Computed values

DFT (PBE) predicts that KFeTi2O6 (space group P4/mmm) has a net magnetization of 0.50 Bohr magnetons per atom.
DFT (PBE) gives Ni$_{3}$Co$_{3}$FeMn (space group P4mm) a net magnetization of 1.32 Bohr magnetons per atom.
PBE+U gives V$_{2}$Fe$_{3}$O$_{8}$ (space group Cmce) a net magnetization of 0.92 Bohr magnetons per atom.
DFT (PBE) predicts that PbFeRu$_{2}$ (space group Fm$\bar{3}$m) has a net magnetization of 1.06 Bohr magnetons per atom.